Simulation summary

crystal & symmetry & case & theory & result \\
\hline
ordered Hf₀.₅Zr₀.₅O₂ & Pc & Mg_Hf–V_O center, alloy with ordered site occupancy & PBE0 & acceptor ionization energy (0/-1) 4.82 eV; charge-state transition level (-1/-2) referenced to the VBM 4.92 eV; charge-state transition level (-2/-4) referenced to the VBM 5.87 eV \\
wurtzite GaP & P6₃mc & O_P defect & r²SCAN with HSE06 band edges & number of singly occupied orbitals in the +1 charge state 0.00; number of singly occupied orbitals in the 0 charge state 1; number of singly occupied orbitals in the -1 charge state 0.00 \\